transition-state theory on optB88-vdW//r2SCAN+rVV10 (no better than guessing on published processes) predicts that the initial uptake of bis(cyclopentadienyl)ruthenium with no inhibitor on model Mo native-oxide surface (amorphous MoO₃, 4.1 OH sites/nm²) with respect to amorphous SiO₂ (4.1 OH sites/nm²) (precursor pressure at the surface 10 Pa) (remark: r2SCAN+rVV10 missed its lab check on sticking probabilities; first steps on ideal surfaces, not a film's selectivity; one patch of a glass that a learned potential made; the limits are for a further step that takes 1 s or no time; the slab has a lower form; this approach missed its lab check on selectivity; uptake on oxidised Mo is rough) has a lower bound on log10 of the oxidized Mo:SiO₂ uptake-rate ratio at 150 °C of 5.8 and a log10(r_ox-Mo/r_SiO₂) upper bound (150 °C) of 14.4.